monoclinic Y₂Sc₂AlInP₆ (P2/m) by DFT (PBEsol) => E_f -1.00 eV/atom
monoclinic InVN₂Cl₂ (Cm), -3% biaxial strain in (100), no Poisson relaxation by DFT-LDA => energy relative to the unstrained structure 16.28 meV per atom, average in-plane normal stress (+ tensile, − compressive) -5.486 GPa
monoclinic BaBiO₃ (C2/m), sheared by +6.75% between the [010] and [001] axes by PBEsol+D3 (remark: doubtful: the gap is so narrow that the bands may be crossed or inverted) => theoretical lowest direct bandgap 0.851 eV
tetragonal CdMnSe₂ (I4₁/amd) by SevenNet-0 (machine-learned potential) (remark: without LO-TO splitting) => highest-frequency Γ mode without LO–TO splitting 168 cm^-1